Calculations on RbBePaSe₄ in #11 with r²SCAN+rVV10 yield a mean Bader basin volume (Rb) of 28.0 Å³, a mean Bader basin volume (Be) of 2.2 Å³, a mean Bader basin volume (Pa) of 20.0 Å³ and a mean Bader basin volume (Se) of 33.6 Å³.

Calculations on TbNiGa₄ in #63 with r²SCAN yield a mean Bader basin volume (Tb) of 17.0 Å³, a mean Bader basin volume (Ni) of 14.5 Å³ and a mean Bader basin volume (Ga) of 17.3 Å³.

Calculations on CaIn₂Ga in #123 with r²SCAN yield a mean Bader basin volume (Ca) of 14.0 Å³, a mean Bader basin volume (In) of 27.7 Å³ and a mean Bader basin volume (Ga) of 25.7 Å³.

With r²SCAN+U, we obtain for Na2Fe(CO3)(PO4) in P21/m a mean Bader basin volume (Na) of 8.6 Å³, a mean Bader basin volume (Fe) of 8.0 Å³, a mean Bader basin volume (C) of 3.4 Å³, a mean Bader basin volume (P) of 2.8 Å³ and a mean Bader basin volume (O) of 16.3 Å³.

With r²SCAN, we obtain for Mg₅NpN₅ in #12 a mean Bader basin volume (Mg) of 5.4 Å³, a mean Bader basin volume (Np) of 14.2 Å³ and a mean Bader basin volume (N) of 17.0 Å³.

Calculations on FeSe₂F₂ in #65 with r²SCAN+rVV10 yield a mean Bader basin volume (Fe) of 12.5 Å³, a mean Bader basin volume (Se) of 26.1 Å³ and a mean Bader basin volume (F) of 14.8 Å³.

With r²SCAN, we obtain for Sc₂AgSi₃ in #69 a mean Bader basin volume (Sc) of 11.7 Å³, a mean Bader basin volume (Ag) of 22.2 Å³ and a mean Bader basin volume (Si) of 20.0 Å³.

Calculations on Sc₂Co₃Si₅ in #15 with r²SCAN yield a mean Bader basin volume (Co) of 14.2 Å³ and a mean Bader basin volume (Si) of 14.4 Å³.